Computed values

crystal, system, method, remark, result
gas-phase reaction [BiF3]2 → 2 BiF3, -, ωB97M(2)//PBE0-D3(BJ), not checked against measurements, dissociation enthalpy at 298 K 76.7 kJ/mol
InP (F-43m) with Si on 6.25% of the P sites (1.2×10²¹ cm⁻³), "periodic array of neutral dopants, at the undoped r2SCAN+rVV10 lattice, no spin-orbit coupling", HSE06 on r2SCAN geometries, "this method missed its lab check; the mass is rough, as the band is strongly mixed", hole conductivity effective mass 0.500 m₀; unscreened free-carrier plasma energy 1.84 eV